| Crystal | System | Method | Remark | Result |
|---|---|---|---|---|
| Al on In's site near the interface of amorphous Al2O3 on amorphous In3GaZn2O8 | 0.1 Å into the amorphous Al2O3 from interface 1 | HSE | one site in one model; a metastable level; the glass itself may hold the carrier; involves a charge at which the stack's own anions bond to each other; this method missed its lab check | +2/+1 trap level above the valence band edge of amorphous In₃GaZn₂O₈ 1.26 eV |
| O interstitial near the amorphous HfO₂/amorphous In₃GaZn₂O₈ interface | distance to interface 2 = 5.4 Å, in a-In₃GaZn₂O₈, CN(O) = 2 at q = +2, CN(In) = 2 and CN(Zn) = 1 at q = -2 | HISS | one site in one model; a metastable level in HSE06; its depth differs with its charge; the same calculation in HSE06 missed its lab check | +2/+1 trap level above the valence band edge of amorphous In₃GaZn₂O₈ 1.29 eV; +1/0 trap level above the valence band edge of amorphous In₃GaZn₂O₈ 1.00 eV |